- interstitial O near the interface of amorphous Al2O3 on amorphous InGa3Zn2O8, 2.9 Å into the amorphous Al2O3 from interface 2, bonded to 4 Al at charge +2, bonded to 3 Al at charge -2: HSE06 hybrid DFT (remark: one site in one model; a metastable level; the defect moves or rebonds away from this site; its depth differs with its charge; this method missed its lab check) E(0/-1) − E<sub>V</sub>, with E<sub>V</sub> of amorphous InGa<sub>3</sub>Zn<sub>2</sub>O<sub>8</sub> 2.09 eV, (0/-1) charge transition level below the CBM of amorphous InGa<sub>3</sub>Zn<sub>2</sub>O<sub>8</sub> 0.77 eV